Calculated properties

indium sulfide (InS), 2D form by DFT-HSE06 => calculated band gap 2.61 eV
TiTaNb2N4 [P3m1], neutral Ta vacancy, 32-atom cell, from the pure elements by MACE-MPA-0 (machine-learned potential) => defect formation energy 2.50 eV
Ga$_2$SeTe [No. 166], (11$\bar{2}$0) surface, film 5.9 angstroms in thickness by PET-OMat-S (machine-learned potential) => surface energy 0.25 J/m2
S$_3$Sb$_4$Te$_3$ [No. 12], (010) surface, film 6.1 angstroms in thickness by PW91 (remark: doubtful: it includes the strain energy of another functional's geometry) => surface energy 0.42 J/m2
magnesium zinc sulfide (MgZn$_3$S$_4$) [No. 31], (100) surface, film 9.6 angstroms in thickness by DFT-PBEsol => mean distance to the nearest neighbour 2.296 Å, distance between the film's outermost nuclei 8.195 Å, shortest distance between two atoms 2.233 Å
platinum nickel silicide (Pt$_4$NiSi$_5$) [No. 156] by LAK => energy of formation -0.42 eV/atom
scandium indium nitride (Sc$_5$InN$_6$) [No. 12] by DFT-r2SCAN => shortest distance between two atoms 2.206 Å
Si, (001) surface, H-terminated 12.3 Å slab by DFT-HSE06 => calculated band gap 1.79 eV; vs experimental value: bulk Si (diamond, Fd-3m): band gap 1.11 eV (298 K)
CInZr$_2$ MAX phase, neutral native C interstitial, vs. pure elements, 32 atoms/cell by DFT-r2SCAN (remark: doubtful: it includes the strain energy of another functional's geometry) => defect formation energy 2.43 eV
AsGa$_2$N [No. 156], (11$\bar{2}$0) surface, film 7.3 angstroms in thickness by PBE+D3(BJ) => ionization energy 4.92 eV
lutetium niobium oxide (LuNbO$_4$) [No. 141] by DFT-r2SCAN => lattice constant a 7.153 Å, lattice constant c 6.607 Å, density 6.521 g/cm³, mean distance to the nearest neighbour 1.907 Å
monoclinic ZrO2 [P21/c], neutral Zr interstitial, 24-atom cell by DFT-PBE => largest shift of a host atom 0.334 Å
Ta$_3$MoCo$_2$ intermetallic [No. 42] by MACE-MPA-0 (machine-learned potential) => energy of formation -0.20 eV/atom
Ga2AlSbAs2 [Imm2], (010) surface, 18.8 Å film by DFT-PBE => surface energy 0.55 J/m2
CdHgTe2 [R3m] by PET-OMAD-S (machine-learned potential) => energy of formation -0.25 eV/atom
Al$_5$N$_2$P$_3$ [No. 160], (11$\bar{2}$0) surface, film 5.4 angstroms in thickness by DFT-r2SCAN => electron affinity 4.50 eV